| Formula | Symmetry | Theory | Remark | Result | experiment |
|---|---|---|---|---|---|
| BaCaSb | P4/nmm, #129 | r2SCAN+rVV10 | - | Ba atomic magnetic moment μ(Ba) 0.16 μ_B; Ca atomic magnetic moment μ(Ca) 0.20 μ_B | - |
| Tl2PuSbSe4 | P2/m, #10 | r2SCAN+rVV10 | - | volume per atom 29.1 Å^3/atom | - |
| TaFeRh2 | P4/mmm | r2SCAN meta-GGA | metallic, and in good metals electrons carry most of the heat | Pugh's ductility index (B/G) 2.22; longitudinal sound velocity 5.48 km/s; transverse speed of sound 2.91 km/s; average speed of sound 3.25 km/s; T_Debye 399 K; κph,min 1.1 W/m-K | - |
| C10H8ClN3O4 | P21 | HSE06 hybrid DFT | - | computed VBM–CBM gap 3.59 eV | - |
| rutile MnF2 | P42/mnm, #136 | r2SCAN+U | - | modulus of rigidity (G) 29.5 GPa; Young's modulus 80.2 GPa; Poisson ratio 0.36; crystal density 3.89 g/cm3; bulk modulus (K) 92.6 GPa; elastic anisotropy (universal index) 2.6 | shear modulus 29.99 GPa (rutile, 293 K, Hill average of single-crystal constants, pulse ultrasonic), Poisson's ratio 0.349 (rutile, 293 K, Hill average of single-crystal constants, pulse ultrasonic), density 3.98 g/cm³ (given as specific gravity), bulk modulus 89.1 GPa (rutile, 293 K, isothermal, Hill average of single-crystal constants, pulse ultrasonic) |
| Zr2V3Mn | R-3m, #166 | r2SCAN meta-GGA | - | formation energy per atom -0.07 eV atom⁻¹ | - |
| FeIr4Zn2Sn | P4/mmm, #123 | r2SCAN meta-GGA | - | formation energy per atom -0.21 eV atom⁻¹ | - |
| BaCu4Sn2 | I4/mcm | r2SCAN meta-GGA | - | density of states at the Fermi energy 0.33 per eV per atom | - |
| Rb4BeSb2 | R-3m, #166 | r2SCAN+rVV10 shifted to the HSE06 gap | - | index of refraction at 589 nm for light polarized perpendicular to the c-axis 2.43; index of refraction along c at a wavelength of 589 nm 3.18 | - |
| FrPbF3 | R3c | r2SCAN meta-GGA | - | conduction-band density-of-states effective mass 1.6 m_0; 300 K effective density of conduction-band states NC 5e+19 cm⁻³; energy separation to the next conduction band 0.00 eV; hole eff. mass 0.59 m_0; hole DOS effective mass 0.57 m_0; valence band effective density of states Nv at 300 K 1.1e+19 cm⁻³ | - |
| CaFe2Br8 | C2/m | r2SCAN+U+rVV10 | - | ⟨q_Bader⟩(Ca) 1.57 e; ⟨q_Bader⟩(Fe) 1.41 e; ⟨q_Bader⟩(Br) -0.55 e | - |
| La4SbPSe2 | P2/m, #10 | r2SCAN+rVV10 | - | band center ε_5p − EF of occupied Sb states -2.35 eV; per-atom electron population of the occupied P(3p) states 3.8; band center ε_3p − EF of occupied P states -2.60 eV; per-atom electron population of the occupied Se(4p) states 4.5; band center ε_4p − EF of occupied Se states -4.17 eV | - |